Relaxed structures from a DFT study of Ta(NMe2)5 adsorbed on bare Ta(110)

They can include metastable forms and reference structures, such as a clean host or a free molecule. Learned potentials proposed many of the starting structures, and made any amorphous part.

A slab (C10H30N5Ta65), relaxed in r2SCAN+rVV10 with the first 32 atoms held:
110
Lattice="11.4097 0 0 -3.8032 10.7572 0 0 0 31" pbc="T T F"
Ta 0.951 1.345 5
Ta 3.803 1.345 5
Ta 6.656 1.345 5
Ta 9.508 1.345 5
Ta 0 4.034 5
Ta 2.852 4.034 5
Ta 5.705 4.034 5
Ta 8.557 4.034 5
Ta -0.951 6.723 5
Ta 1.902 6.723 5
Ta 4.754 6.723 5
Ta 7.606 6.723 5
Ta -1.902 9.412 5
Ta 0.951 9.412 5
Ta 3.803 9.412 5
Ta 6.656 9.412 5
Ta 0 0 7.329
Ta 2.852 0 7.329
Ta 5.705 0 7.329
Ta 8.557 0 7.329
Ta -0.951 2.689 7.329
Ta 1.902 2.689 7.329
Ta 4.754 2.689 7.329
Ta 7.606 2.689 7.329
Ta -1.902 5.379 7.329
Ta 0.951 5.379 7.329
Ta 3.803 5.379 7.329
Ta 6.656 5.379 7.329
Ta -2.852 8.068 7.329
Ta 0 8.068 7.329
Ta 2.852 8.068 7.329
Ta 5.705 8.068 7.329
Ta 3.818 1.34 9.62
Ta -0.005 4.048 9.605
Ta 2.857 4.029 9.595
Ta 5.718 4.027 9.634
Ta 8.556 4.029 9.645
Ta -0.975 6.735 9.639
Ta 1.888 6.729 9.623
Ta -1.924 9.423 9.642
Ta 0.947 9.412 9.639
Ta 0.934 1.337 9.666
Ta 6.678 1.332 9.684
Ta 9.517 1.328 9.677
Ta 4.763 6.733 9.679
Ta 7.586 6.735 9.663
Ta 3.824 9.404 9.67
Ta 6.661 9.418 9.702
Ta 2.856 0.004 11.827
Ta -0.905 2.723 11.814
Ta 1.949 2.731 11.821
Ta 3.75 5.301 11.821
Ta 2.798 8.079 11.843
Ta 4.765 2.69 11.86
Ta -1.875 5.336 11.867
Ta 6.673 5.327 11.895
Ta 0.922 5.387 11.864
Ta 0.041 8.047 11.868
Ta 1.82 10.741 11.887
Ta 7.584 2.771 11.96
Ta 8.506 8.123 11.971
Ta 5.721 8.084 12.114
Ta 4.764 10.697 12.148
Ta 0.005 0.025 12.153
H 8.698 2.458 13.808
H 8.455 7.008 13.85
H -1.83 8.436 13.894
H 3.331 8.079 14.032
H 5.736 5.418 14.083
H 3.629 6.309 14.149
H 6.947 2.142 14.18
N 5.385 7.521 14.248
N 8.164 0.406 14.251
N 0.222 0.407 14.379
C 7.995 1.841 14.426
H 10.247 2.019 14.388
H 0.536 2.507 14.42
H 6.061 0.124 14.478
C 3.963 7.306 14.502
C -2.491 7.771 14.549
H 2.2 1.117 14.602
Ta 6.365 9.55 14.61
C 6.015 6.287 14.736
H -1.741 10.114 14.67
C -0.187 1.758 14.782
H 7.089 6.366 14.821
C 1.574 0.283 14.954
C 3.212 10.61 14.98
H -1.765 7.186 15.127
H 3.251 9.535 15.07
N 7.977 8.476 15.339
H 8.169 2.204 15.45
H 3.716 7.342 15.576
H 5.623 5.997 15.723
H -0.23 1.851 15.878
H 6.956 0.27 15.992
H 1.533 0.335 16.052
N 5.635 9.653 16.513
H 9.269 0.99 16.591
C -2.979 8.513 16.73
H -1.917 8.78 16.787
H 5.713 7.595 16.938
C 9.212 0.123 17.245
H 8.316 7.532 17.212
H 7.87 9.247 17.3
C 5.406 8.53 17.399
H 8.233 0.129 17.749
H 4.341 8.456 17.669
H 9.972 0.25 18.034
H 5.963 8.638 18.342

A slab (C10H30N5Ta65), relaxed in r2SCAN+rVV10 with the first 32 atoms held:
110
Lattice="11.4097 0 0 -3.8032 10.7572 0 0 0 31" pbc="T T F"
Ta 0.951 1.345 5
Ta 3.803 1.345 5
Ta 6.656 1.345 5
Ta 9.508 1.345 5
Ta 0 4.034 5
Ta 2.852 4.034 5
Ta 5.705 4.034 5
Ta 8.557 4.034 5
Ta -0.951 6.723 5
Ta 1.902 6.723 5
Ta 4.754 6.723 5
Ta 7.606 6.723 5
Ta -1.902 9.412 5
Ta 0.951 9.412 5
Ta 3.803 9.412 5
Ta 6.656 9.412 5
Ta 0 0 7.329
Ta 2.852 0 7.329
Ta 5.705 0 7.329
Ta 8.557 0 7.329
Ta -0.951 2.689 7.329
Ta 1.902 2.689 7.329
Ta 4.754 2.689 7.329
Ta 7.606 2.689 7.329
Ta -1.902 5.379 7.329
Ta 0.951 5.379 7.329
Ta 3.803 5.379 7.329
Ta 6.656 5.379 7.329
Ta -2.852 8.068 7.329
Ta 0 8.068 7.329
Ta 2.852 8.068 7.329
Ta 5.705 8.068 7.329
Ta 0.945 1.337 9.618
Ta 6.651 1.349 9.643
Ta 9.498 1.349 9.639
Ta 0.003 4.032 9.635
Ta -0.935 6.726 9.618
Ta -1.899 9.406 9.612
Ta 0.959 9.417 9.638
Ta 3.801 9.408 9.639
Ta 6.653 9.403 9.62
Ta 3.818 1.37 9.694
Ta 2.873 4.041 9.668
Ta 5.698 4.045 9.676
Ta 8.547 4.035 9.67
Ta 1.921 6.729 9.677
Ta 4.759 6.716 9.657
Ta 7.582 6.703 9.672
Ta 1.868 2.688 11.826
Ta -1.809 5.404 11.843
Ta -2.853 8.101 11.828
Ta -0.969 10.704 11.833
Ta 5.729 0.022 11.87
Ta 7.686 2.584 11.891
Ta -0.879 2.671 11.882
Ta 0.875 5.375 11.87
Ta 5.756 7.998 11.858
Ta -0.012 8.088 11.869
Ta 4.775 10.702 11.874
Ta 7.593 10.741 11.863
Ta 2.811 8.18 11.956
Ta 6.646 5.267 12.128
Ta 3.803 5.409 12.097
Ta 4.799 2.837 12.174
H 3.92 7.811 13.872
H 2.823 1.086 14.017
H 2.233 2.801 13.958
H 7.215 2.696 14.078
H 2.117 7.552 14.123
H 8.872 3.4 14.162
N 4.341 2.559 14.321
N 7.303 4.818 14.272
N 3.3 5.8 14.264
H 6.391 7.798 14.328
H 5.019 0.539 14.432
C 2.959 2.108 14.429
H 9.294 5.519 14.415
C 3.142 7.244 14.433
C 7.839 3.481 14.549
H 8.067 6.778 14.59
H 1.241 5.532 14.72
Ta 5.206 4.879 14.844
C 8.296 5.749 14.836
C 5.088 1.481 15.01
H 2.256 4.155 15.147
C 2.23 5.235 15.109
H 6.133 1.716 15.159
C 6.052 7.873 15.367
H 5.296 8.669 15.414
H 2.603 2.018 15.468
H 3.26 7.569 15.472
H 7.865 3.232 15.618
H 8.389 5.649 15.926
N 5.543 6.604 15.86
H 4.646 1.268 15.989
H 6.908 8.215 15.968
H 2.312 5.622 16.136
N 5.348 3.98 16.68
H 3.436 3.096 16.759
H 7.212 4.832 17.177
C 5.112 6.844 17.234
H 4.436 7.71 17.28
C 4.294 3.293 17.395
C 6.463 4.16 17.591
H 4.593 5.987 17.653
H 4.633 2.341 17.827
H 6.944 3.195 17.811
H 5.969 7.09 17.876
H 3.941 3.909 18.239
H 6.137 4.578 18.554

A slab (C10H30N5Ta65), relaxed in r2SCAN+rVV10 with the first 32 atoms held:
110
Lattice="11.4097 0 0 -3.8032 10.7572 0 0 0 31" pbc="T T F"
Ta 0.951 1.345 5
Ta 3.803 1.345 5
Ta 6.656 1.345 5
Ta 9.508 1.345 5
Ta 0 4.034 5
Ta 2.852 4.034 5
Ta 5.705 4.034 5
Ta 8.557 4.034 5
Ta -0.951 6.723 5
Ta 1.902 6.723 5
Ta 4.754 6.723 5
Ta 7.606 6.723 5
Ta -1.902 9.412 5
Ta 0.951 9.412 5
Ta 3.803 9.412 5
Ta 6.656 9.412 5
Ta 0 0 7.329
Ta 2.852 0 7.329
Ta 5.705 0 7.329
Ta 8.557 0 7.329
Ta -0.951 2.689 7.329
Ta 1.902 2.689 7.329
Ta 4.754 2.689 7.329
Ta 7.606 2.689 7.329
Ta -1.902 5.379 7.329
Ta 0.951 5.379 7.329
Ta 3.803 5.379 7.329
Ta 6.656 5.379 7.329
Ta -2.852 8.068 7.329
Ta 0 8.068 7.329
Ta 2.852 8.068 7.329
Ta 5.705 8.068 7.329
Ta 0.937 1.33 9.643
Ta 3.808 1.35 9.618
Ta 0.004 4.035 9.631
Ta 2.855 4.034 9.626
Ta 5.714 4.034 9.626
Ta 8.546 4.036 9.603
Ta 1.904 6.722 9.633
Ta 0.963 9.427 9.601
Ta 6.646 1.334 9.687
Ta 9.509 1.317 9.67
Ta -0.953 6.735 9.695
Ta 7.614 6.741 9.683
Ta 4.759 6.752 9.682
Ta -1.916 9.398 9.651
Ta 3.814 9.416 9.656
Ta 6.644 9.409 9.654
Ta 2.787 0.046 11.804
Ta -0.901 2.656 11.849
Ta 4.718 2.731 11.848
Ta 1.886 2.705 11.876
Ta 7.605 2.8 11.867
Ta 1.025 5.34 11.87
Ta 9.474 5.259 11.876
Ta 3.784 5.367 11.851
Ta 6.669 5.35 11.852
Ta 2.937 8.073 11.85
Ta 0.102 8.185 11.942
Ta 1.758 10.727 11.932
Ta 7.516 10.689 11.906
Ta -2.715 8.045 12.055
Ta 4.703 10.709 12.119
Ta 5.788 8.136 12.21
H -0.617 5.542 13.53
N -1.105 7.683 13.699
H 5.693 1.22 14.083
H 2.066 10.167 14.085
N 7.689 0.515 14.22
H 7.48 2.632 14.335
C -0.822 6.377 14.278
N 5.968 7.685 14.407
C 6.267 0.362 14.497
H -1.249 9.647 14.482
H -3.152 10.632 14.538
H 5.691 5.589 14.568
H 4.192 6.528 14.551
H 9.126 2.019 14.661
H 7.784 6.653 14.695
H 7.925 8.423 14.672
C 8.067 1.813 14.806
H 2.268 8.302 14.817
C -0.992 8.642 14.815
Ta 5.186 9.659 14.817
H -1.631 5.997 14.919
H 0.11 6.379 14.865
C 5.219 6.521 14.915
C 7.306 7.592 15.008
H 0.033 8.663 15.199
H 0.346 1.411 15.335
C 0.311 0.323 15.475
H 6.043 0.322 15.572
H -1.652 8.363 15.649
N 6.581 10.635 15.811
H 7.815 1.859 15.877
C 2.564 8.259 15.869
H 5.218 6.509 16.014
H 7.258 7.614 16.109
N 3.861 8.867 16.088
H 2.577 7.197 16.153
H 1.019 0.05 16.272
H 1.791 8.753 16.476
H 10.102 1.568 17.033
C 9.97 0.479 17.074
H 8.918 0.287 17.294
C 4.295 8.609 17.455
H 5.349 8.853 17.599
H 4.169 7.548 17.703
H 10.57 0.096 17.91
H 3.705 9.188 18.18

A slab (C10H30N5Ta65), relaxed in r2SCAN+rVV10 with the first 32 atoms held:
110
Lattice="11.4097 0 0 -3.8032 10.7572 0 0 0 31" pbc="T T F"
Ta 0.951 1.345 5
Ta 3.803 1.345 5
Ta 6.656 1.345 5
Ta 9.508 1.345 5
Ta 0 4.034 5
Ta 2.852 4.034 5
Ta 5.705 4.034 5
Ta 8.557 4.034 5
Ta -0.951 6.723 5
Ta 1.902 6.723 5
Ta 4.754 6.723 5
Ta 7.606 6.723 5
Ta -1.902 9.412 5
Ta 0.951 9.412 5
Ta 3.803 9.412 5
Ta 6.656 9.412 5
Ta 0 0 7.329
Ta 2.852 0 7.329
Ta 5.705 0 7.329
Ta 8.557 0 7.329
Ta -0.951 2.689 7.329
Ta 1.902 2.689 7.329
Ta 4.754 2.689 7.329
Ta 7.606 2.689 7.329
Ta -1.902 5.379 7.329
Ta 0.951 5.379 7.329
Ta 3.803 5.379 7.329
Ta 6.656 5.379 7.329
Ta -2.852 8.068 7.329
Ta 0 8.068 7.329
Ta 2.852 8.068 7.329
Ta 5.705 8.068 7.329
Ta 3.808 1.351 9.633
Ta 2.859 4.034 9.638
Ta 1.903 6.722 9.63
Ta 4.762 6.711 9.637
Ta 7.601 6.715 9.635
Ta -1.909 9.421 9.64
Ta 0.95 9.417 9.603
Ta 3.806 9.411 9.626
Ta 6.652 9.411 9.626
Ta 0.933 1.343 9.683
Ta 6.676 1.341 9.654
Ta 9.5 1.347 9.656
Ta -0.011 4.029 9.656
Ta 5.718 4.035 9.674
Ta 8.578 4.034 9.671
Ta -0.959 6.714 9.664
Ta 2.811 0.052 11.838
Ta 2.922 8.009 11.847
Ta 8.518 0.055 11.898
Ta 2.003 2.698 11.866
Ta 4.696 2.677 11.888
Ta 3.809 5.341 11.894
Ta 0.956 5.383 11.934
Ta 6.586 5.509 11.892
Ta 0.062 8.141 11.944
Ta 5.694 8.112 11.876
Ta 8.538 8.057 11.888
Ta 1.867 10.695 11.883
Ta -1.841 5.335 12.026
Ta 7.566 10.657 11.956
Ta 10.449 2.596 12.079
Ta 7.619 2.686 12.067
H -0.527 4.229 12.963
H 1.568 9.005 12.953
C -0.345 6.486 13.39
N -1.541 7.237 13.381
H 0.985 0.426 13.916
N 7.112 3.114 14.239
H 6.277 5.066 14.201
H 6.862 10.638 14.177
N -0.408 2 14.27
H 8.078 4.997 14.327
H -0.007 6.246 14.406
C 0.025 0.62 14.489
H 5.012 3.141 14.507
H 5.742 1.524 14.572
Ta 8.875 1.946 14.644
H 1.588 2.582 14.639
C 7.147 4.517 14.641
H 8.459 8.247 14.589
H 2.674 10.411 14.555
C -2.015 7.691 14.705
H 0.409 3.88 14.831
C 5.893 2.563 14.853
C 0.573 2.821 14.998
H 3.676 9.085 15.121
H -1.265 8.348 15.155
H -2.198 6.83 15.355
C 3.339 10.102 15.359
N 8.264 0.257 15.482
H 0.284 0.4 15.531
H -1.324 4.671 15.508
H 7.043 4.637 15.728
H 5.923 2.645 15.95
H 0.536 2.605 16.076
H 5.863 9.584 16.171
H 2.776 10.075 16.304
N 9.102 3.019 16.364
C 9.715 4.327 16.475
C 5.364 10.5 16.515
H 9.927 0.477 16.788
H 8.993 5.073 16.839
H -0.852 4.321 17.182
H 4.798 10.257 17.422
H 7.888 1.758 17.541
C 8.419 2.705 17.609
H 7.687 3.486 17.866
H 9.132 2.65 18.445

A slab (C10H30N5Ta65), relaxed in rev-vdW-DF2 with the first 32 atoms held:
110
Lattice="11.4314 0 0 -3.8105 10.7776 0 0 0 31.0589" pbc="T T F"
Ta 0.953 1.348 5.009
Ta 3.81 1.348 5.009
Ta 6.669 1.348 5.009
Ta 9.526 1.348 5.009
Ta 0 4.042 5.009
Ta 2.857 4.042 5.009
Ta 5.716 4.042 5.009
Ta 8.573 4.042 5.009
Ta -0.953 6.736 5.009
Ta 1.906 6.736 5.009
Ta 4.763 6.736 5.009
Ta 7.621 6.736 5.009
Ta -1.906 9.43 5.009
Ta 0.953 9.43 5.009
Ta 3.81 9.43 5.009
Ta 6.669 9.43 5.009
Ta 0 0 7.343
Ta 2.857 0 7.343
Ta 5.716 0 7.343
Ta 8.573 0 7.343
Ta -0.953 2.694 7.343
Ta 1.906 2.694 7.343
Ta 4.763 2.694 7.343
Ta 7.621 2.694 7.343
Ta -1.906 5.389 7.343
Ta 0.953 5.389 7.343
Ta 3.81 5.389 7.343
Ta 6.669 5.389 7.343
Ta -2.857 8.083 7.343
Ta 0 8.083 7.343
Ta 2.857 8.083 7.343
Ta 5.716 8.083 7.343
Ta 0.952 1.342 9.637
Ta -0.938 6.738 9.639
Ta -1.905 9.425 9.631
Ta 6.666 9.422 9.64
Ta 3.826 1.375 9.706
Ta 6.66 1.355 9.664
Ta 9.516 1.353 9.662
Ta 0.007 4.039 9.653
Ta 2.885 4.05 9.69
Ta 8.56 4.043 9.685
Ta 5.708 4.056 9.704
Ta 1.926 6.738 9.697
Ta 4.765 6.722 9.684
Ta 7.592 6.715 9.69
Ta 0.961 9.431 9.658
Ta 3.809 9.425 9.66
Ta 1.891 2.7 11.844
Ta -2.863 8.102 11.849
Ta -0.963 10.739 11.845
Ta 5.731 0.024 11.885
Ta 7.693 2.604 11.895
Ta -0.882 2.677 11.9
Ta -1.825 5.405 11.856
Ta 0.878 5.389 11.888
Ta 5.757 8.013 11.876
Ta -0.016 8.101 11.895
Ta 4.784 10.727 11.895
Ta 7.617 10.763 11.882
Ta 2.811 8.192 11.963
Ta 3.806 5.415 12.144
Ta 4.802 2.841 12.23
Ta 6.655 5.289 12.176
H 2.247 2.716 14.032
H 3.893 7.85 13.959
H 7.308 2.74 14.132
H 2.896 1.028 14.16
H 2.081 7.57 14.158
H 8.942 3.506 14.26
N 7.313 4.873 14.337
N 3.281 5.821 14.312
N 4.377 2.557 14.389
H 6.331 7.852 14.367
H 5.097 0.544 14.519
C 3.002 2.071 14.539
H 9.293 5.628 14.494
C 3.107 7.266 14.498
C 7.893 3.55 14.627
H 8.03 6.868 14.623
H 1.199 5.551 14.697
Ta 5.201 4.902 14.91
C 8.279 5.842 14.9
C 5.168 1.504 15.08
H 2.201 4.145 15.112
C 2.183 5.233 15.111
H 6.222 1.758 15.186
C 6.01 7.925 15.421
H 5.246 8.724 15.484
H 2.664 2.021 15.596
H 3.183 7.58 15.554
H 7.902 3.301 15.705
N 5.515 6.65 15.925
H 8.352 5.769 16.003
H 6.883 8.275 16.011
H 4.761 1.306 16.087
H 2.232 5.592 16.159
N 5.34 4.027 16.767
H 3.399 3.182 16.853
H 7.225 4.868 17.258
C 5.088 6.894 17.305
H 4.398 7.76 17.349
C 4.277 3.347 17.484
C 6.464 4.198 17.675
H 4.575 6.03 17.735
H 4.602 2.372 17.899
H 6.941 3.22 17.894
H 5.953 7.156 17.945
H 3.947 3.959 18.351
H 6.143 4.619 18.649

A slab (C10H30N5Ta65), relaxed in vdW-DF2 with the first 32 atoms held:
110
Lattice="11.7143 0 0 -3.9048 11.0444 0 0 0 31.8277" pbc="T T F"
Ta 0.976 1.381 5.133
Ta 3.905 1.381 5.133
Ta 6.834 1.381 5.133
Ta 9.762 1.381 5.133
Ta 0 4.142 5.133
Ta 2.928 4.142 5.133
Ta 5.857 4.142 5.133
Ta 8.786 4.142 5.133
Ta -0.976 6.902 5.133
Ta 1.953 6.902 5.133
Ta 4.881 6.902 5.133
Ta 7.809 6.902 5.133
Ta -1.953 9.663 5.133
Ta 0.976 9.663 5.133
Ta 3.905 9.663 5.133
Ta 6.834 9.663 5.133
Ta 0 0 7.525
Ta 2.928 0 7.525
Ta 5.857 0 7.525
Ta 8.786 0 7.525
Ta -0.976 2.761 7.525
Ta 1.953 2.761 7.525
Ta 4.881 2.761 7.525
Ta 7.809 2.761 7.525
Ta -1.953 5.523 7.525
Ta 0.976 5.523 7.525
Ta 3.905 5.523 7.525
Ta 6.834 5.523 7.525
Ta -2.928 8.283 7.525
Ta 0 8.283 7.525
Ta 2.928 8.283 7.525
Ta 5.857 8.283 7.525
Ta -1.968 9.659 9.839
Ta 0.989 1.388 9.874
Ta 3.927 1.4 9.949
Ta 6.818 1.38 9.912
Ta 9.757 1.4 9.885
Ta 0.011 4.145 9.889
Ta 2.98 4.166 9.924
Ta 8.772 4.156 9.909
Ta -0.98 6.901 9.892
Ta 1.969 6.889 9.898
Ta 7.768 6.884 9.924
Ta 0.984 9.648 9.889
Ta 3.905 9.649 9.895
Ta 6.806 9.633 9.928
Ta 5.849 4.16 9.956
Ta 4.889 6.885 9.982
Ta 8.759 0.016 12.126
Ta 11.676 0.029 12.123
Ta 7.897 2.719 12.126
Ta 1.986 2.817 12.106
Ta 2.908 8.291 12.143
Ta 8.771 8.29 12.081
Ta -1.084 10.985 12.115
Ta -0.931 2.769 12.201
Ta -1.858 5.503 12.176
Ta 0.934 5.533 12.169
Ta 0.004 8.287 12.173
Ta 1.885 11.017 12.278
Ta 4.976 2.749 12.409
Ta 6.82 5.552 12.487
Ta 5.802 8.259 12.525
Ta 3.955 5.557 12.566
N 5.112 1.169 14.179
H 2.959 0.966 14.301
H 7.163 1.246 14.812
N 7.373 5.413 14.815
C 3.858 0.826 14.919
N 3.596 5.628 14.895
H 8.801 7.011 14.936
N 5.85 8.673 14.864
H 7.995 8.789 14.88
H 8.113 3.424 14.958
Ta 5.559 6.538 15.034
H 4.894 10.565 15.046
H 2.557 7.499 15.079
H 3.784 9.194 15.063
C 6.182 1.007 15.216
H 4.227 3.61 15.239
H 6.365 3.576 15.178
H 2.477 3.835 15.161
H 9.477 5.399 15.159
H 7.174 10.316 15.166
H 1.541 6.08 15.287
H -0.026 10.834 15.281
C 7.319 4.042 15.4
C 8.611 6.039 15.38
C 7.144 9.242 15.381
C 4.754 9.539 15.408
C 3.413 4.276 15.52
C 2.532 6.498 15.503
H 2.294 11.017 15.587
H 3.717 1.484 15.79
H 5.987 1.652 16.086
H 7.474 4.062 16.485
H 8.531 6.147 16.471
H 7.257 9.099 16.462
H 4.755 9.568 16.504
H 3.362 4.349 16.612
H 2.663 6.559 16.593
N 5.608 6.51 17.165
H 5.436 4.375 17.284
H 5.819 8.562 17.713
C 5.52 5.244 17.93
C 5.729 7.584 18.168
H 6.41 5.104 18.563
H 4.646 5.248 18.599
H 6.612 7.429 18.807
H 4.851 7.603 18.833

A slab (C10H30N5Ta65), relaxed in rev-vdW-DF2 with the first 32 atoms held:
110
Lattice="11.4314 0 0 -3.8105 10.7776 0 0 0 31.0589" pbc="T T F"
Ta 0.953 1.348 5.009
Ta 3.81 1.348 5.009
Ta 6.669 1.348 5.009
Ta 9.526 1.348 5.009
Ta 0 4.042 5.009
Ta 2.857 4.042 5.009
Ta 5.716 4.042 5.009
Ta 8.573 4.042 5.009
Ta -0.953 6.736 5.009
Ta 1.906 6.736 5.009
Ta 4.763 6.736 5.009
Ta 7.621 6.736 5.009
Ta -1.906 9.43 5.009
Ta 0.953 9.43 5.009
Ta 3.81 9.43 5.009
Ta 6.669 9.43 5.009
Ta 0 0 7.343
Ta 2.857 0 7.343
Ta 5.716 0 7.343
Ta 8.573 0 7.343
Ta -0.953 2.694 7.343
Ta 1.906 2.694 7.343
Ta 4.763 2.694 7.343
Ta 7.621 2.694 7.343
Ta -1.906 5.389 7.343
Ta 0.953 5.389 7.343
Ta 3.81 5.389 7.343
Ta 6.669 5.389 7.343
Ta -2.857 8.083 7.343
Ta 0 8.083 7.343
Ta 2.857 8.083 7.343
Ta 5.716 8.083 7.343
Ta 3.814 1.352 9.649
Ta 0.956 9.435 9.619
Ta 3.815 9.432 9.647
Ta 6.666 9.43 9.647
Ta 0.932 1.347 9.696
Ta 6.692 1.348 9.672
Ta 9.517 1.352 9.682
Ta -0.015 4.037 9.683
Ta 2.862 4.043 9.656
Ta 5.732 4.039 9.686
Ta 8.594 4.035 9.692
Ta -0.961 6.726 9.683
Ta 1.905 6.735 9.651
Ta 4.77 6.721 9.657
Ta 7.618 6.723 9.655
Ta -1.911 9.439 9.663
Ta 2.83 0.048 11.866
Ta 8.544 0.06 11.928
Ta 1.996 2.698 11.874
Ta 4.714 2.684 11.892
Ta 3.816 5.353 11.918
Ta 6.602 5.502 11.899
Ta 2.927 8.023 11.866
Ta 5.706 8.122 11.896
Ta 8.553 8.067 11.904
Ta 1.871 10.73 11.896
Ta 7.594 10.681 11.947
Ta -1.857 5.34 12.05
Ta 0.962 5.393 11.955
Ta 0.054 8.159 11.966
Ta 10.47 2.594 12.121
Ta 7.629 2.691 12.117
H -0.562 4.239 13.012
H 1.569 9.025 12.974
C -0.348 6.494 13.418
N -1.547 7.249 13.417
H 1.039 0.456 13.993
H 6.938 10.658 14.234
N -0.386 2.015 14.318
N 7.136 3.065 14.309
H 6.307 5.029 14.285
H 8.11 4.952 14.432
H -0.002 6.25 14.438
H 2.736 10.379 14.542
C 0.072 0.64 14.558
H 5.768 1.454 14.613
H 5.024 3.076 14.559
H 8.463 8.245 14.641
Ta 8.913 1.9 14.694
H 1.61 2.65 14.651
C 7.17 4.469 14.737
C -2.021 7.691 14.751
C 5.913 2.498 14.91
H 0.395 3.926 14.863
C 0.588 2.864 15.03
H 3.731 9.027 15.099
H -1.269 8.355 15.208
H -2.197 6.818 15.4
C 3.391 10.049 15.357
N 8.328 0.179 15.519
H 0.316 0.438 15.617
H -1.323 4.618 15.658
H 7.054 4.567 15.834
H 5.934 2.569 16.017
H 0.578 2.648 16.117
H 5.924 9.495 16.163
H 2.807 9.999 16.298
N 9.12 2.926 16.46
C 5.415 10.402 16.541
C 9.727 4.239 16.615
H 9.985 0.354 16.854
H 8.991 4.976 16.996
H -0.865 4.217 17.339
H 4.836 10.115 17.438
H 7.9 1.617 17.596
C 8.432 2.57 17.695
H 7.692 3.346 17.978
H 9.147 2.489 18.539

A slab (C10H30N5Ta65), relaxed in vdW-DF2 with the first 32 atoms held:
110
Lattice="11.7143 0 0 -3.9048 11.0444 0 0 0 31.8277" pbc="T T F"
Ta 0.976 1.381 5.133
Ta 3.905 1.381 5.133
Ta 6.834 1.381 5.133
Ta 9.762 1.381 5.133
Ta 0 4.142 5.133
Ta 2.928 4.142 5.133
Ta 5.857 4.142 5.133
Ta 8.786 4.142 5.133
Ta -0.976 6.902 5.133
Ta 1.953 6.902 5.133
Ta 4.881 6.902 5.133
Ta 7.809 6.902 5.133
Ta -1.953 9.663 5.133
Ta 0.976 9.663 5.133
Ta 3.905 9.663 5.133
Ta 6.834 9.663 5.133
Ta 0 0 7.525
Ta 2.928 0 7.525
Ta 5.857 0 7.525
Ta 8.786 0 7.525
Ta -0.976 2.761 7.525
Ta 1.953 2.761 7.525
Ta 4.881 2.761 7.525
Ta 7.809 2.761 7.525
Ta -1.953 5.523 7.525
Ta 0.976 5.523 7.525
Ta 3.905 5.523 7.525
Ta 6.834 5.523 7.525
Ta -2.928 8.283 7.525
Ta 0 8.283 7.525
Ta 2.928 8.283 7.525
Ta 5.857 8.283 7.525
Ta 0.958 1.404 9.909
Ta 3.91 1.384 9.891
Ta 6.856 1.39 9.948
Ta -0.032 4.132 9.934
Ta 2.932 4.141 9.892
Ta 5.877 4.129 9.912
Ta 8.793 4.108 9.911
Ta -0.978 6.91 9.898
Ta 1.953 6.902 9.869
Ta 4.886 6.881 9.888
Ta 7.81 6.888 9.892
Ta -1.963 9.685 9.898
Ta 0.982 9.678 9.851
Ta 3.918 9.684 9.935
Ta 6.818 9.662 9.895
Ta 9.749 1.381 9.984
Ta 3.002 8.179 12.126
Ta 7.777 11.012 12.129
Ta 2.881 0.055 12.169
Ta 2.025 2.79 12.181
Ta 4.857 2.751 12.166
Ta 1.018 5.542 12.196
Ta 3.926 5.47 12.22
Ta 9.75 5.515 12.243
Ta 6.774 5.602 12.162
Ta 5.865 8.266 12.158
Ta 8.785 8.281 12.178
Ta 0.027 8.372 12.24
Ta 1.886 11.018 12.161
Ta 8.81 0.001 12.526
Ta -0.943 2.696 12.471
Ta 7.814 2.759 12.488
H 1.628 9.217 13.203
H 9.441 3.877 13.359
C -0.36 6.534 13.665
N -1.53 7.366 13.716
H 0.027 6.323 14.668
H 0.433 0.509 14.895
N -0.535 2.426 14.901
N 7.484 2.949 14.867
N 4.887 10.565 14.883
H 6 1.409 15.041
Ta 9.189 1.632 15.027
H 6.808 4.97 14.987
H 5.794 8.629 14.952
H 2.746 10.585 14.977
C -1.961 7.74 15.105
H -2.857 8.361 15.062
H 6.937 9.97 15.062
H 1.5 1.862 15.237
H 5.385 3.046 15.244
H 8.553 4.786 15.195
H 3.472 8.994 15.152
H 0.68 4.127 15.284
C 0.494 1.463 15.415
C 7.59 4.339 15.429
H -1.048 4.44 15.433
C 5.955 9.631 15.376
C 3.582 10.05 15.419
C 6.229 2.381 15.467
C -0.269 3.708 15.632
H -1.164 8.305 15.599
H -2.186 6.839 15.686
H 0.363 1.297 16.494
H 7.443 4.337 16.515
H 5.942 9.531 16.467
H 3.519 10.145 16.507
H 6.327 2.288 16.557
H -0.196 3.535 16.711
N 9.131 1.554 17.156
H 9.348 3.684 17.286
H 5.023 10.546 17.713
C 9.213 2.818 17.926
C 8.995 0.484 18.161
H 8.298 2.978 18.518
H 10.056 2.793 18.632
H 9.856 0.48 18.847
H 8.095 0.634 18.779
